Compound	Space group	Case	Functional	Remark	Result
trigonal germanium carbide	P3m1, trigonal	4 GPa	r2SCAN meta-GGA	-	volume 11.7 Å³ per atom
tetragonal UAsSe	I4/mmm, tetragonal	-	r2SCAN meta-GGA	-	density of states within about 0.2 eV of the Fermi level 0.766 states/eV per atom; spin polarisation near the Fermi level 82.54 %; shear modulus (Hill average) 51.35 GPa; Young's modulus (Hill average) 127.9 GPa; elastic constant C11 157.7 GPa; elastic constant C12 55.35 GPa
tetragonal cesium palladium mercury bromide Cs2PdHgBr6	I4/mmm, tetragonal	-3% [100] uniaxial strain	PET-OMat-S (machine-learned potential)	-	energy relative to the unstrained cell 1.226 meV/atom; uniaxial stress, positive in tension -0.379 GPa
tetragonal Co-Ag-Cu compound Co2Ag2Cu3	I4mm, tetragonal	-	HSE06 hybrid DFT	-	calculated band gap 0.00 eV
KPdF6	R-3m	-	r2SCAN meta-GGA	-	volume 14.3 Å³ per atom
C20H18N4	P-1	-	rVV10	-	lowest optical phonon at the zone centre (negative if imaginary) 61.28 cm⁻¹
Mg3Cd2S5	R3m	-	HSE06 hybrid DFT	doubtful: it includes the strain energy of another functional's geometry	formation energy -1.14 eV per atom
orthorhombic Ag-Au-Pd-Sn compound AgAu4PdSn2	Pmm2, orthorhombic	-	PET-MAD-S 1.6 (machine-learned potential)	-	bulk modulus 103 GPa